DFT results

PBEsol on HSE06 geometries gives a defect pair of lanthanum at the hafnium position and tungsten at the hafnium position (La_Hf–W_Hf) in m-hafnium(IV) oxide (charge +2, spin 1/2, about C1 symmetry, nucleus: W with 7 O at 1.83 to 2.23 Å, part of the defect, 4.6 Å from the atom with the most spin) (remark: transition-metal guests' couplings missed their lab check; the isotropic part lacks core polarization) a b(¹⁸³W) (hyperfine tensor with A∥ = a + 2b) of 0.03 MHz.